Calculated properties

Formula & Symmetry & System & Method & Result \\
\hline
cubic ordered Hf$_{0.75}$Zr$_{0.25}$N & Pm$\bar{3}$m & - & DFT (PBEsol) & bulk modulus 282 GPa \\
cubic Mo$_{2}$Co & Fm$\bar{3}$m & at 10 GPa & DFT (PBE) & atomic volume 15.0 Å^3/atom \\